DFT results

HSE06 hybrid DFT run on Co₂ZrP₂ [#164], under 3 GPa finished: DOS within ~0.2 eV of E_F = 0.455 states/eV per atom
PET-OMat-S (machine-learned potential) run on OsVSb [#216] (remark: without LO-TO splitting) finished: maximum zone-center phonon frequency (no LO-TO splitting) = 196 cm-1
r2SCAN meta-GGA run on PdCsBr₃ [#12], biaxially strained by +3% in the (100) plane finished: lattice constant a = 7.279 angstrom, b-axis length = 11.19 angstrom, c = 9.539 angstrom, D_calc = 4.122 g/cm³, mean nearest-neighbour (NN) spacing = 2.669 angstrom, minimum first-shell coordination distance d_min of Br = 2.432 angstrom
HSE12 run on Sn₂Sc₆N [#225] (remark: without LO-TO splitting) finished: maximum zone-center phonon frequency (no LO-TO splitting) = 444 cm-1
PET-OMat-S (machine-learned potential) run on SrCuPtGa2 [I-4m2] (remark: without LO-TO splitting) finished: maximum zone-center phonon frequency (no LO-TO splitting) = 203 cm-1
DFT (PBEsol) run on scheelite-type calcium molybdenum oxide [#88] finished: bulk modulus K = 82 GPa; vs lab value: bulk modulus 80 GPa
r2SCAN meta-GGA run on CrSn4 [Im-3m] finished: magnetic moment = 0.61 μB/atom
DFT (PBEsol) run on CuRhZr₄ [#65] finished: min. optical phonon freq. at Γ (imag. as negative) = 73.76 cm-1
PET-OMat-S (machine-learned potential) run on Bi₆In₃CaSr₂ [#12], strained +3% in shear between [001] and [010] finished: strain energy per atom = 1.050 meV atom⁻¹, shear stress = 0.351 GPa
WC run on Zn3SeTe2 [P63mc] finished: conduction-band effective mass = 0.09 m_e
DFT (PBEsol) run on PbSnAu₂Ag₂O₄ [#5] finished: computed electronic band gap = 0.42 eV
OFR2 run on MgNiO2 [I41/amd], +1% biaxial strain in the (001) plane (remark: not the ground state) finished: magnetic moment = 0.50 μB/atom
r2SCAN meta-GGA run on TiTaAgC [R3m] finished: DOS within ~0.2 eV of E_F = 0.371 states/eV per atom, average electron speed at the Fermi level = 2.435 10⁵ m/s, direction-averaged Drude plasma frequency = 1.989 eV, Drude ħω_p (ab-plane component) = 2.143 eV, intraband plasma frequency ω_p (E ∥ c) = 1.637 eV, bulk resistivity × MFP, directional mean = 41.52 10⁻¹⁶ Ω m²
LDA (VWN) run on Rh₅Nb [#65], biaxially strained by +2.4% in the (001) plane finished: computed electronic band gap = 0.00 eV
DFT (PBEsol) run on Ti3HfC3N [Amm2], on the lattice of Ti3NbC3N finished: dimensionless electron–phonon coupling λ_el-ph = 0.346, mean free path of electrons at 300 K = 10.71 nm
HSE06 hybrid DFT run on K₂SeCl₄ [#139], in the K₂TeCl₄ lattice finished: min. optical phonon freq. at Γ (imag. as negative) = 51.10 cm-1